DFT results

formula	case	method	spin density integrated over the atom's Voronoi cell [electrons]
elemental silicon-I	pair made of a Te substitutional and a monovacancy (Te_Si–v_Si), charge -1, spin 1/2, about Cs symmetry, nucleus: Te with 3 Si at 2.62 to 2.64 Å, part of the defect, 3.32 Å from the atom with the most spin	r2SCAN on HSE06 geometries	0.015